Simulation summary

According to LAK on r²SCAN geometries, an In atom (bonded to 6 O at 2.10 to 2.34 Å) in a-InGaO (In:Ga = 3:1) (sample 3, generated by quenching, no defect introduced) (remark: such values missed their lab check, which had only other elements; a learned potential made the glass) has a ¹¹⁵In C_Q of -205 MHz.
According to LAK + Boltzmann transport, fluorite AuAl2(110) roughened by a half-monolayer strip of its own atoms between two straight steps (step-to-step spacing L ≈ 12.0 Å, 102 Å² periodic surface cell) (remark: the same calculation in r2SCAN missed its lab check on pure metals; the bare face reconstructs in this cell) has a surface diffuseness 1 − p (0 = fully specular) of 0.479, a ⟨Δρ·d⟩ per surface, average over current directions, thick film of 8.52 μΩ cm nm, a surface-scattering resistivity × thickness per surface of a thick film, for transport along the steps in the [1-10] direction of 6.47 μΩ cm nm and a surface-scattering resistivity × thickness per surface of a thick film, for transport across the steps along [001] of 10.62 μΩ cm nm.
At the scalar-relativistic MP2 level, a free pair of neutral aluminum and tin atoms (lowest state identified, atoms colliding head-on, vs. initial relative kinetic energy) (remark: not checked against measurements) shows a r_min at 1000 eV of 0.536 Å.
At the scalar-relativistic r²SCAN level, a free pair of neutral fluorine and hafnium atoms (in the lowest electronic state located) shows a HOMO energy at 0.5 Å of -4.81 eV, a HOMO energy at 0.6 Å of -3.34 eV, a HOMO energy at 0.7 Å of -2.16 eV, a HOMO energy at 0.8 Å of -3.10 eV, a HOMO energy at 0.9 Å of -3.03 eV and a HOMO energy at 1 Å of -3.71 eV.